First-principles data

| Formula | Symmetry | Method | Calculated minimum direct band gap [eV] | Calculated fundamental gap including spin–orbit effects [eV] |
|---|---|---|---|---|
| RbBa2PO3NF | P21/c | hybrid DFT (HSE06) | 4.82 | 4.82 |